Simulation summary

Task: estimate the r2SCAN result for oxygen-vacancy–nitrogen complex near the interface of an amorphous SiO2 film on amorphous InGaZnO4 (6.4 Å into the a-InGaZnO4 from interface 1) (remark: one site in one model; a nearby site is lower; a lower state of another sort isn't counted; a lower structure may be missing; the defect moves or rebonds away from this site; includes a wider rearrangement of the stack; an unsure charge correction; not checked against measurements).
Answer: passivation reaction energy (negative if exothermic) exchanging atoms with N2 molecules (Fermi level at mid-gap of amorphous InGaZnO4) 0.11 eV and passivation reaction energy (negative if exothermic) from NH3, releasing 3/2 H2 (Fermi level at mid-gap of amorphous InGaZnO4) 1.10 eV

Task: estimate the r2SCAN result for oxygen-vacancy–nitrogen complex near the interface of an amorphous ZrO2 film on amorphous SiO2 (1.2 Å into the a-ZrO2 from interface 1) (remark: one site in one model; the defect moves or rebonds away from this site; a lower structure may be missing; not checked against measurements).
Answer: passivation reaction energy (negative if exothermic) exchanging atoms with N2 molecules (Fermi level at mid-gap of amorphous ZrO2) 1.77 eV and passivation reaction energy (negative if exothermic) from NH3, releasing 3/2 H2 (Fermi level at mid-gap of amorphous ZrO2) 2.76 eV

Task: estimate the HISS result for an O vacancy with added N near the interface of amorphous Al2O3 on amorphous InGa3Zn2O8 (0.7 Å into the amorphous Al2O3 from interface 1) (remark: one site in one model; a lower state of another sort isn't counted; a lower structure may be missing; includes a wider rearrangement of the stack; an unsure charge correction; not checked against measurements).
Answer: passivation reaction energy (negative if exothermic) exchanging atoms with N2 molecules (Fermi level at mid-gap of amorphous InGa3Zn2O8) 3.06 eV